Calculations on NiAs-type CuSn (No. 194) (relaxed using the r2SCAN functional) with r2SCAN + Boltzmann transport with a constant mean free path (remark: this method missed its lab check) yield an ordinary low-field Hall coefficient R_H for B ∥ a at 295 K (negative for electrons) of -0.400 ×10⁻¹⁰ m³/C, a low-field ordinary Hall coeff. (295 K, B ∥ c, n-type negative) of -0.969 ×10⁻¹⁰ m³/C and a low-field ordinary Hall constant at 295 K, averaged over field directions (positive if hole-like) of -0.590 ×10⁻¹⁰ m³/C.